DFT-LDA run on MgRh6Ni (C2/m) (remark: doubtful: the average over energy may be far from the value at the Fermi level itself, and can even change the other way) finished: electronic density of states near the Fermi level (within about 0.2 eV) = 1.268 states/eV per atom
HSE run on NbMoRuIr5 (Pmm2) finished: electronic density of states near the Fermi level (within about 0.2 eV) = 0.293 states/eV per atom
r²SCAN run on Hf3NiC (Cmcm) finished: electronic density of states near the Fermi level (within about 0.2 eV) = 0.607 states/eV per atom, VRH shear modulus G = 90.36 GPa, VRH-averaged elastic modulus E = 229.6 GPa, νH = 0.271, polycrystalline longitudinal sound velocity = 4.782 km s⁻¹, polycrystalline shear wave velocity = 2.682 km s⁻¹
PBEsol+SOC run on MnIr3Al2 (P-3m1) finished: electronic density of states near the Fermi level (within about 0.2 eV) = 0.371 states/eV per atom, maximum local spin moment = 3.371 μ_B, largest single-atom μ_orb (magnitude) = 0.076 μ_B
rVV10 run on Hf3Te2 (I4/mmm), +1.2% biaxial strain in the (001) plane finished: electronic density of states near the Fermi level (within about 0.2 eV) = 0.586 states/eV per atom, strain energy = 4.196 meV per atom, mean in-plane stress (negative in compression) = 2.154 GPa
AM05 run on TiMoCo6 (P-6m2), external pressure of 8 GPa finished: electronic density of states near the Fermi level (within about 0.2 eV) = 0.920 states/eV per atom
GGA-PBEsol run on B1 plutonium monoantimonide finished: electronic density of states near the Fermi level (within about 0.2 eV) = 4.121 states/eV per atom, Fermi velocity averaged over the Fermi surface = 0.679 10⁵ m/s, spin polarization P close to the Fermi level = 97.59 %, maximum local spin moment = 4.999 μ_B; vs experiment: ordered moment 0.63 μB (for Pu)
rVV10 run on Sb3S2 (I4/mmm) finished: electronic density of states near the Fermi level (within about 0.2 eV) = 0.588 states/eV per atom
N12 run on IrPtNi2Si5 (Imm2) finished: electronic density of states near the Fermi level (within about 0.2 eV) = 0.352 states/eV per atom
GGA-PBEsol run on Pd2AgAuZn (Cmcm) finished: electronic density of states near the Fermi level (within about 0.2 eV) = 0.281 states/eV per atom
GGA-PBEsol run on TiRu3Al5 (Imm2), external pressure of 7.5 GPa finished: electronic density of states near the Fermi level (within about 0.2 eV) = 0.421 states/eV per atom
GGA-PBEsol run on Pb3Se4 (C2/m), at the lattice parameters of Sn3Se4 finished: electronic density of states near the Fermi level (within about 0.2 eV) = 0.438 states/eV per atom
GGA-PBEsol run on Sc2CrAg (P4/mmm) finished: electronic density of states near the Fermi level (within about 0.2 eV) = 0.905 states/eV per atom, Fermi velocity averaged over the Fermi surface = 2.807 10⁵ m/s, spin polarization P close to the Fermi level = -43.64 %, maximum local spin moment = 2.103 μ_B
SOGGA run on VCr2Mn3 (P4/mmm), +1.12% [001]/[110] shear strain finished: electronic density of states near the Fermi level (within about 0.2 eV) = 1.351 states/eV per atom
r²SCAN run on Pt2Pb3 (P-3m1), on the lattice of Pt2In3 finished: electronic density of states near the Fermi level (within about 0.2 eV) = 0.391 states/eV per atom
r²SCAN run on TlAs2 (P6/mmm) finished: electronic density of states near the Fermi level (within about 0.2 eV) = 0.430 states/eV per atom, Fermi velocity averaged over the Fermi surface = 10.12 10⁵ m/s
WC run on CuInSn2O6 (R3), [11-20] axis strained uniaxially by +2% (remark: doubtful: the average over energy may be far from the value at the Fermi level itself, and can even change the other way) finished: electronic density of states near the Fermi level (within about 0.2 eV) = 0.673 states/eV per atom
AM05 run on Pt4Ag3Sn (I4/mmm) (remark: doubtful: the k-mesh, or the interpolation on it, may be too coarse) finished: electronic density of states near the Fermi level (within about 0.2 eV) = 0.350 states/eV per atom
PBEsol+SOC run on NiCN2 (P63/mmc), on the lattice of PbCN2 (remark: doubtful) finished: electronic density of states near the Fermi level (within about 0.2 eV) = 0.415 states/eV per atom
HSE run on Co2PtCu4 (Imm2), at the lattice parameters of Co2PtNi4 finished: electronic density of states near the Fermi level (within about 0.2 eV) = 0.306 states/eV per atom, spin polarization P close to the Fermi level = -37.89 %, maximum local spin moment = 2.279 μ_B
LAK run on TaTi3C2Ge2 (Pmm2), [001] axis strained uniaxially by +1.6% (remark: doubtful: the average over energy may be far from the value at the Fermi level itself, and can even change the other way) finished: electronic density of states near the Fermi level (within about 0.2 eV) = 0.538 states/eV per atom
AM05 run on NpP (neptunium monophosphide) (P-6m2) finished: electronic density of states near the Fermi level (within about 0.2 eV) = 2.704 states/eV per atom, Fermi velocity averaged over the Fermi surface = 1.134 10⁵ m/s, spin polarization P close to the Fermi level = 88.46 %, maximum local spin moment = 3.553 μ_B, energy relative to the rock-salt phase = 283.9 meV per atom; vs experiment: NpP (NaCl type, Fm-3m): ordered moment 1.8 μB (for Np, smaller of two moments in 3+3- structure)
HSE run on TiPdNiAl (P-6m2) finished: electronic density of states near the Fermi level (within about 0.2 eV) = 0.490 states/eV per atom
r²SCAN run on V2Au (C2/m), (100) in-plane biaxial strain of +1% finished: electronic density of states near the Fermi level (within about 0.2 eV) = 0.942 states/eV per atom, strain energy = 2.126 meV per atom, mean in-plane stress (negative in compression) = 2.368 GPa